DFT results

crystal	symmetry	system	theory	remark	result	measured
free-standing ZrO2 slab (parent phase: polar orthorhombic Pca21, orientation: (101), cation layers: 8)	-	P along c, 1 Cl⁻ added to the P+ surface and 1 H⁺ to the P− surface per 37 Å²	PBEsol on r²SCAN+rVV10 geometries	not checked against measurements	specific surface energy (mean of both faces, relative to the crystal and free HCl at 0 K) 1.06 J/m2; total energy referenced to the bulk monoclinic (P21/c) crystal and isolated HCl molecules at T = 0 K 359.3 meV per cation; bulk energy of the parent phase with respect to monoclinic P21/c bulk 52.3 meV per cation; HCl adsorption energy per pair of charges placed on the faces, relative to the clean slab (negative if exothermic) -3.344 eV	-
substrate-free Hf0.5Zr0.5O2 film 3 cation layers thick, cut parallel to the (111) plane of the non-polar Pbcn crystal	-	indices in the a, b, c = 4.9, 5.7, 5.2 Å setting, Hf/Zr alternating plane by plane, adsorbate-free	HSE06 on r²SCAN+rVV10 geometries	not checked against measurements; it may have no barrier to the lower form; only metastable	specific surface energy (mean of both faces) 1.27 J/m2; energy above the bulk monoclinic (P21/c) polymorph 725.6 meV per cation; magnitude of the vacuum potential step across the slab 0.10 eV	-
Pd2Si	P-62m, no. 189	(10-11) surface, outer planes as cut: Pd/Si/PdSi/Si at depths of 0.0/0.2/0.7/1.2 Å	optB88-vdW//rev-vdW-DF2	not checked against measurements	specific surface energy (at mid-range chemical potentials) 1.47 J/m2	-
Mo	Im-3m, no. 229	(523) surface, stepped surface with (211) terraces, unreconstructed	DFT-PBEsol	not checked against measurements	specific surface energy 3.36 J/m2	Mo (Im-3m): mean surface energy 1.96 J/m² (solid-vapor, at the melting point)
free-standing SnO2(101) thin film (rutile, P42/mnm, 7 cation layers)	-	clean slab	one-shot HSE06 on r²SCAN+rVV10 orbitals and geometries	not checked against measurements	specific surface energy (mean of both faces) 1.64 J/m2; energy relative to bulk rutile (P42/mnm) 397.6 meV per cation	-
a free-standing (001) film of 6 cation layers cut from monoclinic (P21/c) HfO2	-	with 4 H2O taken up on each face per 26 Å² cell	LDA on r²SCAN+rVV10 geometries	the same calculation in r2SCAN+rVV10 missed its lab check	specific surface energy (mean of both faces, relative to the crystal and free H2O at 0 K) -1.77 J/m2; average adsorption energy E_ads per H2O molecule, referenced to the clean slab (negative if favourable) -1.545 eV	-
NiSi2	-	(110) surface, fluorite structure, unreconstructed, terrace ending in a whole Si-Ni-Si layer, vicinal to (111), second lowest-energy edge termination in PBEsol at midway chemical potentials, whose least coordinated atom is Ni with 4 neighbours, with 1 fewer Si atom per period than the crystal and its terraces would have	DFT-PBEsol	not checked against measurements	specific surface energy (chemical potentials midway between the pure elements' limits) 2.05 J/m2	-
free-standing (0001) film of 8 cation layers cut from layered hexagonal (P63/mmc) AlN	-	indexed with a = 3.3 Å, b = 3.3 Å, c = 4.1 Å, no adsorbates	r²SCAN+rVV10	not checked against measurements	specific surface energy (mean of both faces) 1.18 J/m2; ΔE vs. bulk WZ (P63mc) 383.9 meV per cation; energy of the crystal that it was cut from relative to the bulk wurtzite (P63mc) phase 211.8 meV per cation; magnitude of the vacuum potential step across the slab 0.00 eV	-
free-standing (01-12)-cut membrane of corundum-structured Al2O3 (R-3c) comprising 8 cationic layers	-	indices referred to a 4.8 × 4.8 × 13.0 Å cell, in-plane lattice parameters optimized, as-cut areas used, clean surfaces	PBEsol on r²SCAN+rVV10 geometries	not checked against measurements	specific surface energy (mean of both faces) 1.84 J/m2; energy relative to the bulk α (corundum, R-3c) phase 348.4 meV per cation; magnitude of the vacuum potential step across the slab 0.00 eV	-
ZrSi2	Cmcm	(021) surface, outer planes as cut: Si/Si/Si/Si at depths of 0.0/0.4/1.3/1.6 Å, axes: 3.7 × 14.8 × 3.7 Å	rev-vdW-DF2	not checked against measurements; the surface reconstructs far from this termination	specific surface energy (at mid-range chemical potentials) 2.09 J/m2; specific surface energy (Si-poor limit) 2.15 J/m2; specific surface energy (Si-rich limit) 2.04 J/m2	-
VAl3	I4/mmm	(211) surface, outer planes as cut: Al/Al/V/Al at depths of 0.0/0.4/0.8/1.2 Å, axes: 3.8 × 3.8 × 8.3 Å	optB88-vdW//rev-vdW-DF2	not checked against measurements	specific surface energy (at mid-range chemical potentials) 2.02 J/m2	-
Al3Ta	I4/mmm	(001) surface, outer planes as cut: AlTa/Al2/AlTa/Al2 at depths of 0.0/2.1/4.3/6.4 Å, axes: 3.8 × 3.8 × 8.6 Å	rev-vdW-DF2	not checked against measurements	specific surface energy (at mid-range chemical potentials) 2.52 J/m2; specific surface energy (Al-poor limit) 2.33 J/m2; specific surface energy (Al-rich limit) 2.72 J/m2	-
NiSi	Pnma, no. 62	(100) surface, outer planes as cut: Si/Ni/Ni/Si at depths of 0.0/0.9/1.0/1.9 Å, axes: 5.2 × 3.4 × 5.6 Å	r²SCAN+rVV10//rev-vdW-DF2	not checked against measurements	specific surface energy 2.63 J/m2	-
free-standing GeO2(110) thin film (rutile, P42/mnm, 4 cation layers)	-	biaxial strain ε = -2%, bare surfaces	r²SCAN on r²SCAN+rVV10 geometries	not checked against measurements	specific surface energy (mean of both faces, relative to the equally strained crystal) 1.12 J/m2; energy relative to the bulk rutile (P42/mnm) phase without strain 361.7 meV per cation; energy of the equally strained crystal that it was cut from relative to the bulk rutile (P42/mnm) phase without strain 61.7 meV per cation; magnitude of the vacuum potential step across the slab 0.00 eV	-
a free-standing (110) film of 10 cation layers cut from rock salt (Fm-3m) MgO	-	2×2 cell, with 2 NH3 taken up on each face per 50 Å² cell	r²SCAN+rVV10	not checked against measurements	specific surface energy (mean of both faces, relative to the crystal and free NH3 at 0 K) 1.40 J/m2; energy relative to the bulk rock salt (Fm-3m) phase and free NH3 at 0 K 216.0 meV per cation	-
Ni2Si	Pnma, no. 62	(101) surface, outer planes as cut: Ni/Ni/Ni/Si at depths of 0.0/0.1/0.4/0.7 Å, axes: 5.0 × 3.7 × 7.0 Å	optB88-vdW//rev-vdW-DF2	not checked against measurements	specific surface energy (at mid-range chemical potentials) 2.43 J/m2	-
NiAl	Pm-3m, no. 221	(210) surface, vicinal of (110), no reconstruction, 2nd-lowest-energy step termination at mid-range μ in PBEsol, lowest CN = 8 (Ni), Al step excess of −0.5 atoms per period over bulk and terrace contributions	r²SCAN+rVV10 on rescaled PBEsol geometries	not checked against measurements	specific surface energy (chemical potentials midway between the pure elements' limits) 2.77 J/m2	-
free-standing (01-12)-cut membrane of corundum-structured Ga2O3 (R-3c) comprising 7 cationic layers	-	indexed with a = 5.0 Å, b = 5.0 Å, c = 13.4 Å, no adsorbates	PBEsol on r²SCAN+rVV10 geometries	not checked against measurements	specific surface energy (mean of both faces) 1.55 J/m2; energy relative to the bulk β (C2/m) phase 392.5 meV per cation; energy of the crystal that it was cut from relative to the bulk β (C2/m) phase 24.7 meV per cation; magnitude of the vacuum potential step across the slab 1.21 eV	-
free-standing (11-20) film of 3 cation layers cut from hexagonal (P-3m1) La2O3	-	indexed with a = 3.9 Å, b = 3.9 Å, c = 6.1 Å, no adsorbates	r²SCAN on r²SCAN+rVV10 geometries	not checked against measurements	specific surface energy (mean of both faces) 1.11 J/m2; energy relative to the bulk hexagonal (P-3m1) phase 951.8 meV per cation; magnitude of the vacuum potential step across the slab 0.01 eV	-
MoSi2	-	(1 1 -1) surface, C11b structure, unreconstructed, vicinal to (110), third lowest-energy edge termination in PBEsol at midway chemical potentials, whose least coordinated atom is Mo with 5 neighbours, with 1 fewer Si atom per period than the crystal and its terraces would have	DFT-PBEsol	not checked against measurements	specific surface energy (chemical potentials midway between the pure elements' limits) 3.01 J/m2	-
PtAl2	Fm-3m, no. 225	(100) surface, outer planes as cut: Al2/Pt/Al2/Pt at depths of 0.0/1.5/3.0/4.4 Å	optB88-vdW//rev-vdW-DF2	not checked against measurements	specific surface energy (at mid-range chemical potentials) 1.61 J/m2	-
free-standing (100) film of 7 cation layers cut from body-centred tetragonal (P42/mnm) GaN	-	indexed with a = 5.5 Å, b = 5.5 Å, c = 3.2 Å, no adsorbates	one-shot HSE06 on r²SCAN+rVV10 orbitals and geometries	not checked against measurements	specific surface energy (mean of both faces) 1.20 J/m2; ΔE vs. bulk WZ (P63mc) 290.8 meV per cation; energy of the crystal that it was cut from relative to the bulk wurtzite (P63mc) phase 104.0 meV per cation	-
RuAl	Pm-3m, no. 221	(111) surface, outer planes as cut: Ru/Al/Ru/Al at depths of 0.0/0.9/1.7/2.6 Å	r²SCAN+rVV10//rev-vdW-DF2	not checked against measurements	specific surface energy (at mid-range chemical potentials) 3.65 J/m2	-
Ru	P63/mmc, no. 194	(0001) surface	RPBE//rev-vdW-DF2	not checked against measurements	specific surface energy 2.38 J/m2	-
free-standing TiO2(101) thin film (rutile, P42/mnm, 6 cation layers)	-	2×1 surface unit cell, area 50 Å², HF adsorbed on both sides, 2 on each	r²SCAN on r²SCAN+rVV10 geometries	not checked against measurements	specific surface energy (mean of both faces, relative to the crystal and free HF at 0 K) 0.00 J/m2; average adsorption energy E_ads per HF molecule, referenced to the clean slab (negative if favourable) -1.925 eV	-
Al3Sc	Pm-3m	(110) surface, outer planes as cut: Al2/AlSc/Al2/AlSc at depths of 0.0/1.4/2.9/4.3 Å	RPBE//rev-vdW-DF2	not checked against measurements	specific surface energy (at mid-range chemical potentials) 1.25 J/m2	-